Simulation summary

- anatase TiO2 (space group I41/amd), Cr on Ti's site, charge -1, spin 3/2, about D2d symmetry, nucleus: Cr with 6 O at 1.97 to 1.98 Å, part of the defect and with the most spin: PBEsol on HSE06 geometries (remark: transition-metal guests' couplings missed their lab check; the orbital term is left out, and may be large) isotropic component of the chromium-53 hyperfine tensor 27.4 MHz, b(⁵³Cr) (hyperfine convention A∥ = a$_{iso}$ + 2b) -0.70 MHz